{"formula": "a-In-Zn-O (cation ratio In:Zn = 1:2)", "case": "H on metal at interstitial H (charge -1)", "xc": "r²SCAN", "remark": "such values missed their lab check, which had only other elements; a learned potential made the glass; some sites may ionize in a larger cell; some sites aren't minima in HSE06; some sites include a lasting rearrangement of the glass; most sites probably have a lower form", "magnitude of the ²H quadrupole coupling constant C_Q (e²qQ/h), mean of 6 sites bonded to 1 In and 2 Zn [MHz]": 0.051, "average of abs(C_Q) for hydrogen-2 over the 6 sites where it is bound to 2 Zn [MHz]": 0.052}
{"formula": "SiH3SiH2 adsorbed on Si-terminated IrSi(011) (axes b < a < c) precovered with 2.5 CH2CHCH2 per nm²", "case": "surface cell area 1.57 nm²", "xc": "r2SCAN+rVV10//rev-vdW-DF2", "remark": "the same calculation in rev-vdW-DF2 missed its lab check on clean surfaces", "E_f (vs. SiH₄(g), H₂(g)) [eV]": -1.79}
{"formula": "(100) silicon with a 2×1 dimer reconstruction and every dimer atom singly H-terminated", "case": "etch step (*Si)2(*SiH)SiF + HF(g) + H2O(g) → (*Si)2SiF2 + *SiH2 + H2O(g) (HF breaking the Si-Si dimer bond, with H2O as the proton's relay; doped with P; P in place of a subsurface Si, two bonds from the site), 1.18 nm² surface cell", "xc": "HSE06-D3(BJ)//r2SCAN+rVV10", "remark": "r2SCAN+rVV10 missed its lab check on barriers; a higher saddle may lie on the way; a state is metallic, and so sensitive to the k-mesh; for very heavy doping, and the dopant's effect is uncertain by about 0.1 eV; its electronic state is in doubt; the saddle covers only part of the step", "E_act (adsorbed reactants → TS) [eV]": 1.21}
{"formula": "reaction Rh(C2H4)2(Cp)* → Rh(C2H4)2* + (Cp)* on Rh(211) precovered with 7.3 CO per nm²", "case": "surface cell area 1.78 nm²", "xc": "optB88-vdW//rev-vdW-DF2", "remark": "the same calculation in rev-vdW-DF2 missed its lab check on clean surfaces' barriers; only an estimate, as no saddle converged; the top lies below the separated reactants or products", "ETS relative to the gas-phase reactant [eV]": -1.50}
{"formula": "OsAl", "sg": "Pm-3m", "case": "Rh migration by the vacancy mechanism, on Os's site, paired with a vacancy of Os", "xc": "r²SCAN", "remark": "not checked against measurements", "vacancy–solute binding energy, positive for attraction [eV]": 0.12}
{"formula": "the reaction AlCl3* → AlCl2* + Cl* on Al-terminated θ-CuAl2(001) precovered with 2.2 acac per nm²", "case": "1.83 nm² cell, acac: acetylacetonate", "xc": "optB88-vdW//rev-vdW-DF2", "remark": "the same calculation in rev-vdW-DF2 missed its lab check on clean surfaces' barriers; the saddle has no imaginary mode on a rigid slab; the surface itself rearranges; counts from the reactant's rearranged layer; the top may be too high, as its layer is in a higher form than the reactant's", "ETS relative to the gas-phase reactant [eV]": -1.53}
{"formula": "the aqueous cleavage of the Si-Si bond of SiF2-Si on an edge of a ten-atom cage cut from silicon and capped with H, as on a (100) face (a cluster model of silicon) by acid hydrolysis with H3O⁺", "case": "3 further explicit waters, etchant at 1 mol/L, associative path", "xc": "r2SCAN-D4/SMD//B3LYP-D4", "remark": "this method missed its lab check; rough, as its top isn't a saddle; probably too high, as the hydronium must stay beside the bond", "ΔG‡ at 25 °C (maximum rise in G from the reactants or any prior minimum) [kJ/mol]": 133.7, "log10 of the per-bond transition state theory rate in s⁻¹ at 25 °C in 1 M etchant": -10.6}
{"formula": "reaction 3/2 [Al(N(CH3)2)3]2(g) + 2 Ni(CO)4(g) → Ni2Al3(s) + 9 CH3NCH2(g) + 8 CO(g) + 9/2 H2(g)", "xc": "rev-vdW-DF2", "remark": "this method missed its lab check, putting depositions too far uphill", "electronic contribution to the reaction energy [eV]": 18.45, "free energy change of the reaction at 200 °C, 1 bar of each gas [eV]": 3.54, "free energy change of the reaction at 300 °C, 1 bar of each gas [eV]": 0.86, "free energy change of the reaction at 400 °C, 1 bar of each gas [eV]": -1.81}
{"formula": "OH-terminated α-cristobalite SiO₂(101) with 4.9 single Si-OH groups per nm²", "case": "band of the Si-O stretch of O bonded to Hf and Si (mixed with the Hf-O stretch of O bonded to Hf and Si; one mode per cell) at the reacting site before the step O-HfCl3* + MeNH2 → O-HfCl2(NHMe)* + HCl (earlier: HfCl4 binds at O-H and loses Cl as HCl), cell area 1.6 nm²", "xc": "PBEsol", "remark": "such values missed their lab check in r2SCAN+rVV10", "harmonic vibrational wavenumber ν̃ [cm⁻¹]": 1010}
{"formula": "free-standing (011) slab of polar orthorhombic (Pca21) Hf₀.₅Zr₀.₅O₂ with 8 cation layers", "case": "c-axis polarization, alternating hafnium and zirconium planes, NH₃ uptake of 3 per 37 Å² per side", "xc": "PBEsol on r2SCAN+rVV10 geometries", "remark": "not checked against measurements; includes the effect of the field from its faces' net charge; the bare film is only metastable; it may have no barrier to the lower form; only metastable", "ΔE per adsorbed NH₃ with respect to the clean film (negative when adsorption is favored) [eV]": -0.973}
{"formula": "the aqueous oxidation of the Si-Ge bond of Si(OH)3-GeH3 (a cluster model of SiGe) by H2O2 with HF", "case": "3 further explicit waters, etchant at 1 mol/L, its parts already together, multistep oxidation", "xc": "ωB97M-V/C-PCM//B3LYP-D4", "remark": "this method missed its lab check; ωB97M-V's barriers for Ge and SiGe are far above those from measured etch rates", "ΔG‡ at 25 °C (maximum rise in G from the reactants or any prior minimum) [kJ/mol]": 104.5, "per-bond log10 TST rate (rate in s⁻¹) for 1 M preassociated etchant at T = 25 °C": -5.5}
{"formula": "OH-terminated α-Al₂O₃(0001) with 15.3 bridging OH nm⁻²", "case": "band of the Al-O stretch of OH bonded to two Al and Mo (mixed with the Al-O stretch of O bonded to two Al and Mo; one mode per cell) at the reacting site after the step O-H* + O-MoF5* → (O)2MoF4* + HF (earlier: MoF6 binds at O-H and loses F as HF), cell area 1.4 nm²", "xc": "r2SCAN+rVV10", "remark": "the product may have lower forms; less sure, as it couples to atoms that were held", "band composition (share of the assigned motion) [%]": 26}